formula & space group & system & functional & remark & net spin moment [μB/atom] \\
\hline
half-Heusler CoNbSb & F-43m & on the lattice of CoZnSb & HSE & doubtful: the cells may be in different spin or electronic states, so their differences needn't come from the stated change & 0.33 \\